DFT results

We ran r²SCAN on La2 O6 Ru1 Zn1 [R3̄, rhombohedral] and found that its u_rms,∥c(O, 298 K) is 0.113 Å and its rms thermal displacement of O atoms normal to the c axis at 298 K is 0.095 Å. We ran r2SCAN+U on Ca1 Ga1 Mn1 O5 Sr1 [C2, monoclinic] (at T = 300 K) and found that its median mean free path Λ of thermal energy carriers is 35 nm, its median heat-carrier speed is 3.4 km/s and its median relaxation time of heat-carrying phonons is 8.3 ps.